First-principles data

[r²SCAN] TaMo in P4/nmm: magnetic moment per atom = 0.0 Bohr magnetons per atom